Calculated properties

MnSiS3, sheet by DFT (LDA) => ΔH_f -0.61 eV atom⁻¹
FeSi [P2_13, cubic], same cell size and shape as RuSi by DFT-PBE => minimum optical phonon frequency ω_min at the Γ point (imaginary modes negative) 149.7 cm⁻¹
L12 AuAg3 [Pm-3m, cubic] by DFT-PBEsol => minimum optical phonon frequency ω_min at the Γ point (imaginary modes negative) 104.0 cm⁻¹
hcp Ta [P6_3/mmc, hexagonal] by DFT-PBEsol => DOS within ~0.2 eV of E_F 1.232 states/eV per atom, Fermi-surface average of v_F 5.043 10⁵ m/s
gamma-GaSe, (0001)-plane biaxial strain: +1.6%, cell clamped out of plane by SevenNet-0+D3(BJ) (machine-learned potential) => E_strained − E_unstrained 4.133 meV per atom, mean in-plane stress (negative in compression) 1.604 GPa
TiMoN2 [P6_3/mmc, hexagonal], biaxial ε_∥ = -2%, (0001) plane by DFT-PBE => unit-cell parameter a 2.805 angstrom, c 11.26 angstrom, density 7.436 g/cc, mean nearest-neighbour (NN) spacing 2.136 angstrom, d_min(N–first shell) 2.126 angstrom, first-shell N bond distance (max.) 2.166 angstrom
Ti3MoN2 [Imm2, orthorhombic] by LDA+SOC => DOS within ~0.2 eV of E_F 0.723 states/eV per atom
In2SeS [R3m] by PBE+D3(BJ) => minimum optical phonon frequency ω_min at the Γ point (imaginary modes negative) 41.69 cm⁻¹
A15 V3Al by DFT-r2SCAN => DOS within ~0.2 eV of E_F 1.817 states/eV per atom
WTaC2 [R-3m, rhombohedral] by LAK => DOS within ~0.2 eV of E_F 0.346 states/eV per atom, Fermi-surface average of v_F 8.108 10⁵ m/s
CoRu [P2/m, monoclinic] by MACE-MPA-0 (machine-learned potential) => shear modulus (VRH average) 142.6 GPa, Hill-averaged Young's modulus 359.3 GPa, isotropic Poisson ratio (VRH) 0.260, polycrystalline longitudinal sound velocity 6.426 km s⁻¹, isotropic aggregate V_S 3.661 km s⁻¹, Debye temperature from elastic constants 522.2 K
Nb2WMoS8 [Cm, monoclinic], biaxial ε_∥ = -3.6%, (100) plane by PBE+D3(BJ) => unit-cell parameter a 12.01 angstrom, lattice parameter b 3.115 angstrom, c 10.82 angstrom, density 5.994 g/cc, mean nearest-neighbour (NN) spacing 2.399 angstrom, d_min(Mo–first shell) 2.392 angstrom
BaPbHf2O6 [Pmm2, orthorhombic], +2.4% [001] uniaxial strain by SCAN (remark: doubtful) => direction-averaged hole mass m_h (harmonic mean) 1.841 m_0
WIr3O8 [P2/m, monoclinic] by DFT-r2SCAN => calculated bandgap energy 0.00 eV
PbO [Cmce, orthorhombic] by rev-vdW-DF2 => unit-cell parameter a 4.935 angstrom, lattice parameter b 5.143 angstrom, c 12.02 angstrom, density 9.717 g/cc, mean nearest-neighbour (NN) spacing 2.253 angstrom, minimum distance from Pb to any other atom 2.253 angstrom [measured: PbO (phase not stated): density 9.6 g/cm³]
NiSbTe4 [P2/m, monoclinic], biaxial ε_∥ = +1.6%, (010) plane by PBE+D3(BJ) => unit-cell parameter a 5.342 angstrom, lattice parameter b 3.947 angstrom, c 7.525 angstrom, density 7.238 g/cc, mean nearest-neighbour (NN) spacing 2.700 angstrom, d_min(Sb–first shell) 3.019 angstrom
CuIrNiAl [R3m, rhombohedral] by SevenNet-l3i5 (machine-learned potential) => volume 12.6 Å^3/atom
CuAu-I AlGaAs2, -1% [100] uniaxial strain by GFN1-xTB (tight binding) => E_strained − E_unstrained 0.576 meV per atom, tension-positive uniaxial stress -0.825 GPa
Tl6GaSb [P-6m2] by r2SCAN+SOC => DOS within ~0.2 eV of E_F 0.447 states/eV per atom
β-NaFeO2-type MgSiN2, biaxial ε_∥ = -1%, (010) plane by DFT-r2SCAN => volume 10.5 Å^3/atom
Na2NiO2 [I4/mmm, tetragonal] by AM05 (remark: doubtful: it includes the strain energy of another functional's geometry) => structural energy difference relative to the Cmc21 form 90.76 meV per atom
anatase TiO2, biaxial ε_∥ = -2%, (110) plane by DFT-PBEsol (remark: doubtful) => direction-averaged hole mass m_h (harmonic mean) 1.384 m_0 [measured: unstrained TiO2 (anatase, I41/amd): hole mass 0.8 m_e (298 K)]
wurtzite InAs [P63mc] by DFT-PBEsol (remark: doubtful) => C44 20.64 GPa, isotropic Poisson ratio (VRH) 0.310, empirically estimated Vickers hardness 3.644 GPa, polycrystalline longitudinal sound velocity 3.966 km s⁻¹, isotropic aggregate V_S 2.080 km s⁻¹, Debye temperature from elastic constants 227.4 K [measured: InAs (F-43m): Poisson's ratio 0.28 (polycrystal), longitudinal speed of sound 4.35 km/s, transverse speed of sound 2.35 km/s; InAs (sphalerite, F-43m): Vickers hardness 3.3 GPa; InAs (zinc blende, F-43m): Debye temperature 247 K]
Cs2AgBiCl6 double perovskite, (111)-plane biaxial strain: -3.6%, cell clamped out of plane by DFT-r2SCAN => direction-averaged hole mass m_h (harmonic mean) 0.383 m_0, E_strained − E_unstrained 19.55 meV per atom, mean in-plane stress (negative in compression) -2.842 GPa